Calculated properties

orthorhombic Ba2HgS5 in Pnma, No. 62 | r²SCAN+rVV10 | shear modulus 18.5 GPa | elastic modulus 47.6 GPa | Poisson's ratio σ 0.29 | density ρ 4.82 g cm⁻³ | bulk modulus 35.8 GPa | universal elastic anisotropy (AU) 0.40